DFT results

Calculations on an O atom (bonded to 1 In, 1 Ga and 1 Zn; 3.53 Å from the defect) at interstitial H (charge -1; as H on metal; nearest metals Ga at 1.5 Å, Ga at 2.8 Å, Zn at 3.0 Å, Ga at 3.1 Å and Zn at 3.7 Å) in low-density amorphous InGaZnO4 (5.24 g/cm³) with LAK on r²SCAN geometries (remark: such values missed their lab check; a learned potential made the glass; usually not the lowest form at this charge) yield a ¹⁷O C_Q of 4.84 MHz.